At the HSEsol level, La4Ti2Zn2BiAs3O4 in Fmm2 shows an electronic density of states near the Fermi level (within about 0.4 eV) of 0.346 states/eV per atom. At the HSE level, Zr<sub>2</sub>Ir<sub>2</sub>SiGe in Pmn2<sub>1</sub> shows an E<sub>form</sub> of -1.18 eV per atom. According to r²SCAN, a tin dopant on an indium site in InPS<sub>2</sub>Se<sub>2</sub> in P1 (1 of 6 replaced) has a cell length a of 5.827 Å, a unit-cell parameter b of 6.120 Å, a cell parameter along the c axis of 6.198 Å, a ⟨d<sub>NN</sub>⟩ (dopant site, 4-fold coordination) of 2.678 Å and a change in average atomic volume of 0.843 %. According to DFT-LDA, the HfTa<sub>2</sub>NbC<sub>4</sub>(11-20) surface in R3m (6.3 Å thick) (remark: doubtful: it includes the strain energy of another functional's geometry) has a surface energy γ of 3.90 J/m^2. According to HSE, Sr2TeH2 in I4/mmm has a theoretical minimum direct energy gap of 2.658 eV and a hole conductivity effective mass (directional harmonic mean) of 0.601 m_0. According to rMS-RPBEl, a neutral nitrogen vacancy (next to 6 W) in W<sub>3</sub>Cr<sub>2</sub>N<sub>5</sub> in P-6m2 (40-atom supercell, referenced to the pure elements) (remark: doubtful: it includes the strain energy of another functional's geometry) has a formation enthalpy of -0.57 eV. According to r2SCAN+SOC, Ag<sub>3</sub>GeS<sub>4</sub> in I-42m has an electronic density of states near the Fermi level (within about 0.4 eV) of 0.530 states/eV per atom. According to GGA-PBEsol, KInH in R-3m has a cell length a of 5.075 Å, a cell parameter along the c axis of 20.72 Å, a density of 3.340 g cm⁻³, a mean NN distance of 2.187 Å and a minimum distance between any two atoms of 1.917 Å. At the HSE level, the Sc<sub>3</sub>SiTe<sub>2</sub>(010) surface in C2/m (12.0 Å thick) shows a work function Φ of 3.62 eV. According to mBEEF, a zinc dopant on an aluminum site in GaAlNAs in Pmn2<sub>1</sub> (1 of 8 replaced) has an electronic density of states near the Fermi level (within about 0.4 eV) of 0.056 states/eV per atom. At the HSE level, the HfTaNb<sub>2</sub>C<sub>4</sub>(11-20) surface in R3m (4.8 Å thick) shows a theoretical energy band gap of 0.00 eV. According to N12-SX, the CsSnSbBr<sub>6</sub>(11-20) surface in P312 (3.7 Å thick) has a theoretical minimum direct energy gap of 3.006 eV. According to LAK, a neutral magnesium vacancy in MgTi<sub>2</sub>C in P6<sub>3</sub>/mmc (32-atom supercell, referenced to the pure elements) (remark: doubtful: it includes the strain energy of another functional's geometry) has a formation enthalpy of 2.00 eV. According to HSE, a neutral Se vacancy (site 7 of 10) in Nb3Se5 in P1 (48-atom cell) has a theoretical gap between the highest occupied and lowest unoccupied levels of 0.025 eV. According to HSE, the MgAg<sub>2</sub>SiSSe<sub>3</sub>(010) surface in Cm (8.1 Å thick) has an ionization energy of 6.31 eV. According to r²SCAN, the (110) surface of TaN in I41md (17.4 Å film) has a surface energy γ of 3.19 J/m^2.